Simulation summary

r²SCAN on HSE06 geometries predicts that an oxygen interstitial neighboring zirconium substituting for silicon in low quartz (SiO$_{2}$) (+2 charge state, S = 1, near-C1 symmetry) has a summed spin population Σρ(O) of 1.98 electrons, a summed spin population Σρ(Si) of 0.02 electrons and a summed spin population Σρ(Zr) of 0.00 electrons.